DFT results

At the PBEsol+DMFT level, IrRhHgGa in #216 shows a largest local d moment surviving at long times in the paramagnet of 0.064 μ_B, a max. d-shell μ_inst of 1.151 μ_B and a mass enhancement m*/m of 1.080. According to DFT (PBEsol), Cu2HgSnS4 in I-42m (+1.5% biaxial strain in the (001) plane, other dimensions held) (remark: without LO-TO splitting) has a highest Γ-point phonon frequency of 323 cm^-1. According to DFT (PBEsol), FrGaO₂ in #122 (-3.6% (001) biaxial strain, out-of-plane dimension fixed) has a static dielectric constant ε0 of 12.9. As measured, PbTe (Fm-3m) has a smallest direct gap of 0.32 eV (rocksalt, 300 K, direct). According to HSE06 hybrid DFT, rock-salt PbTe has a calculated lowest direct band-gap energy E_dir of 1.223 eV. According to HSE06 hybrid DFT, KAlO₂ in #33 has a calculated bandgap energy of 5.60 eV. At the MS2 level, SrMg₂H₆ in #123 shows a hole eff. mass (directional harmonic avg.) of 0.664 mₑ. According to WC, half-Heusler MgPtSb (remark: doubtful: it includes the strain energy of another functional's geometry) has a heat of formation of -0.70 eV/atom. According to HSE06 hybrid DFT, Be₃Zn₃S₂Se₄ in #8 has a calculated bandgap energy of 3.50 eV.